Calculations on gaseous Fe(CO)(NO)2 (name: carbonyldinitrosyliron) with ωB97M-V without VV10//ωB97X-D3(BJ) (remark: spin-contaminated) yield a magnitude of the dipole moment of 1.58 D.